First-principles data

monoclinic AgAsO3 in C2/m, monoclinic
functional: GGA-PBEsol
remark: without LO-TO splitting
highest zone-center phonon frequency: 706 cm-1

wurtzite MgSe in P63mc, -2.4% biaxial strain in the (10-10) plane
functional: RS-DDH
calculated band gap: 4.11 eV
expt.: unstrained MgSe (zinc blende, F-43m): band gap 4.05 eV (300 K)

trigonal Zr4Si2CN in P-3m1, trigonal
functional: HSE06 hybrid DFT
density of states within about 0.2 eV of the Fermi level: 0.316 states/eV per atom

cubic AuPdSn in F-43m, cubic, with the lattice vectors of AuInSn
functional: DFT-LDA
density of states within about 0.2 eV of the Fermi level: 0.549 states/eV per atom
mean Fermi velocity: 7.796 10⁵ m/s

orthorhombic HfV2WN4 in Pmm2, orthorhombic, with the lattice vectors of HfNb2WN4
functional: HSE06 hybrid DFT
calculated band gap: 0.00 eV

ThSi2-type YSi2, ε_[100] = -3%, uniaxial
functional: HISS
remark: doubtful
energy relative to the unstrained cell: 7.084 meV/atom

trigonal Al2WO6 in P-31m, trigonal, (0001)-plane biaxial strain: -1.2%
functional: HSE06 hybrid DFT
calculated band gap: 3.93 eV

orthorhombic Mo2RhCo in Pmmm, orthorhombic, ε_[001] = +2.4%, uniaxial
functional: rev-vdW-DF2
density of states within about 0.2 eV of the Fermi level: 0.688 states/eV per atom
mean Fermi velocity: 4.327 10⁵ m/s